{"formula": "the gas-phase dissociation YEt2(OH) → YEt2 + OH", "xc": "B2GP-PLYP-D3(BJ)//ωB97X-D3(BJ)", "remark": "not checked against measurements", "BDE at 0 K [eV]": 5.57}
{"formula": "diamond (C)", "case": "silver on a lattice site (AgC), charge +2, spin 1/2, about C3v symmetry, nucleus: C with 4 C at 1.49 to 1.56 Å and 1 Ag at 2.53 Å, 1.49 Å from the atom with the most spin, mean of 3 alike", "xc": "r2SCAN on HSE06 geometries", "remark": "in a test radical the isotropic part was over 25% off the all-electron value", "isotropic ¹³C hyperfine coupling constant [MHz]": -19.5, "dipolar part of the ¹³C hyperfine interaction, (A∥ − A_iso)/2 [MHz]": 1.69}
{"formula": "amorphous InGaZnO_x (In/Ga/Zn molar ratio 1/1/2)", "case": "Zn atom (neighbours O at 2.03, 2.03, 2.05 and 2.15 Å; H at 1.76 Å; nearest metal Zn at 2.75 Å; 1.76 Å from the defect) at interstitial H (charge -1; as H on metal; nearest metals Zn at 1.8 Å, Zn at 1.8 Å, Zn at 2.5 Å, Zn at 2.7 Å and In at 3.0 Å)", "xc": "HSE06 on r2SCAN geometries", "remark": "such values missed their lab check; a learned potential made the glass; usually not the lowest form at this charge", "C_Q (e²qQ/h) of ⁶⁷Zn [MHz]": 12.2, "quadrupolar asymmetry parameter ηQ": 0.25}
{"formula": "amorphous InGaZnO_x (In/Ga/Zn molar ratio 3/1/1)", "case": "O atom (bonded to 1 In and 2 Ga at 1.81 to 2.11 Å), defect-free, quenched sample 6", "xc": "r2SCAN", "remark": "such values missed their lab check; a learned potential made the glass", "¹⁷O NMR quadrupolar coupling parameter C_Q [MHz]": 5.46, "quadrupolar asymmetry parameter ηQ": 0.58}
{"formula": "the second transition state in the aqueous cleavage of the Si-Si bond of SiF3-SiH3 (a cluster model of silicon) by acid hydrolysis with H3O⁺", "case": "3 further explicit waters, etchant at 1 mol/L, associative path; at this point: Si-Si breaks and H transfer", "xc": "ωB97M-V/SMD//B3LYP-D4", "Si–Si(leaving group) Wiberg bond index": 0.23, "IAO charge on the central Si atom [e]": 2.04, "leaving-silicon IAO charge [e]": -0.16}
{"formula": "Ta substituting for Al at the coincidence interface of RuAl(110) with Ti-terminated TiN(111)", "case": "one solute atom per 1.64 nm², matched at 13:21 surface cells, rotated by 11.3°, TiN strained by 1.7% and -1.2%", "xc": "r2SCAN", "remark": "not checked against measurements; an idealized interface, with no sites tried inside the TiN", "E_seg at the most stable segregation site, relative to a substitutional site in bulk RuAl (negative if bound) [eV]": 0.06}
{"formula": "(100) HfF₄", "case": "reaction Hf* + 4 F* + 4 H2O(g) → Hf vacancy + Hf(OH)4(g) + 4 HF(g) at a top Hf atom (originally bonded to 6 F), 1.52 nm² cell", "xc": "HSE06-D3(BJ)//r2SCAN+rVV10", "remark": "r2SCAN+rVV10 missed its lab check on which materials etch", "energy of the overall reaction per atom removed [eV]": 5.35}
{"formula": "rhombohedral LaAlO₃", "sg": "R-3c", "case": "pair made of an aluminum vacancy defect and substitutional magnesium on the aluminum site (VAl–MgAl), in its lowest form at each charge", "xc": "r2SCAN", "remark": "rough, as the host's stress is far from linear; not checked against measurements", "Ω_rel for q = -2 with EF at the valence-band maximum [Å^3]": 12.7, "charge-state -2 relaxation volume, Fermi level pinned to the conduction band edge [Å^3]": 14.6, "∂E^f/∂ε_biax, (001) plane, tensile ε > 0, q = -2, EF = VBM [meV/%]": -330, "strain sensitivity of the defect formation energy under [100] uniaxial tensile stress, signed minimum over orientations (q = -2, Fermi level at VBM) [meV/%]": -103, "maximum strain derivative of the defect formation energy over orientations, uniaxial tension along [100], charge state -2, Fermi level at the VBM [meV/%]": -48}
{"formula": "C vacancy near the Al₂O₃/4H-SiC(0001) interface", "case": "1.4 Å into the 4H-SiC from interface 1, the Si face, (0001), of 4H-SiC against Al2O3, at a site bonded to 4 Si", "xc": "HSE06", "remark": "one site in one model; the defect moves or rebonds away from this site", "integrated spin density in charge state +3 [μB]": 1, "closest Si–Si distance across the vacancy at charge +3 [angstrom]": 3.14, "largest atomic Hirshfeld spin population, on Si, charge state +3 [μB]": 0.52}
{"formula": "reaction Co(iPr-dad)2* → Co(CH3CH(CH3)NCHCNCH(CH3)CH3)(iPr-dad)* + H* on Si-terminated CoSi2(111) precovered with 2.0 N(CH3)2 per nm²", "case": "1.49 nm² cell, iPr-dad: 1,4-diisopropyl-1,4-diazabutadiene", "xc": "RPBE//rev-vdW-DF2", "remark": "the barrier may be too high, as the path starts above the reactants' lowest state; the reactant is unbound in this method, so this means little", "activation barrier relative to the adsorbed reactant [eV]": 1.45}
{"formula": "amorphous InGaZnO_x (In/Ga/Zn molar ratio 2/3/1)", "case": "O atom (bonded to 2 Ga and 2 Zn; 3.95 Å from the defect) at an O vacancy holding two H (charge +2; as one H on metal and a hydroxyl; the missing O was bonded to 2 In and 2 Ga; nearest metals Ga at 1.9 Å, Ga at 2.4 Å, In at 2.5 Å, In at 3.0 Å and In at 3.4 Å)", "xc": "HSE06 on r2SCAN geometries", "remark": "such values missed their lab check; a learned potential made the glass", "¹⁷O NMR quadrupolar coupling parameter C_Q [MHz]": 3.92}
{"formula": "clean Ni(111)", "case": "ordered monolayer of the thiol C10H5F17S (R-SH → RS* + ½ H2, R = 1H,1H,2H,2H-perfluorodecyl), 3.21 molecules per nm², 1 per cell", "xc": "optB88-vdW on rev-vdW-DF2 geometries", "remark": "not checked against measurements; noisy by about 0.05 eV", "surface work function prior to functionalisation [eV]": 5.38}
{"formula": "amorphous InGaZnO_x (In/Ga/Zn molar ratio 4/1/1)", "case": "O atom (neighbours Ga at 1.86 Å (which has 4 O), In at 2.06 Å (6 O), In at 2.17 Å (6 O); 3.73 Å from the defect) at an O vacancy with one H 4.1 Å away (charge -1; as H on metal; the missing O was bonded to 3 In and 1 Ga; the metals nearest to the vacant site are In at 1.6 Å, In at 1.7 Å, In at 2.5 Å, In at 3.3 Å and In at 3.4 Å)", "xc": "HSE06 on r2SCAN geometries", "remark": "such values missed their lab check; a learned potential made the glass; it may ionize in a larger cell; metals trap two of the electrons, and in HSE06 such forms are almost never as stable as charge +1", "¹⁷O NMR quadrupolar coupling parameter C_Q [MHz]": 4.71, "quadrupolar asymmetry parameter ηQ": 0.35}
{"formula": "V_O near the orthorhombic HfO₂(100)/amorphous SiO₂ interface", "case": "0.3 Å into the orthorhombic HfO2 from interface 2, at a site bonded to 2 Hf + 1 Si", "xc": "HSE06", "remark": "one site in one model", "integrated spin density in charge state -1 [μB]": 1, "shortest Si-Hf internuclear distance across the vacancy with the defect in charge state -1 [angstrom]": 2.82, "largest atomic Hirshfeld spin population, on Hf, charge state -1 [μB]": 0.37}
{"formula": "SiO₂(101) (α-cristobalite, 4.9 single silanols/nm²)", "case": "band of the Si-O stretch of OH bonded to Si (the higher in wavenumber of 2 such; one mode per cell) at the reacting site before the step Zn-O-H* + Hf(NMe2)4 → Zn-O-Hf(NMe2)3* + HNMe2 (earlier: ZnMe2 binds at O-H and loses Me as CH4, then H2O replaces the grafted group's Me with OH, releasing CH4), 1.6 nm² cell", "xc": "rev-vdW-DF2", "avg. bond length (stretching bonds) [angstrom]": 1.623}
{"formula": "gas-phase oxidative addition IrCp(CO) + HBr → IrHCpBr(CO)", "xc": "PW6B95-D3(BJ)//ωB97X-D3(BJ)", "remark": "the same calculation in ωB97M-V missed its lab check on transition metals' reaction enthalpies; strong spin-orbit coupling is left out", "ΔH_rxn at 298 K [kJ/mol]": -255.8}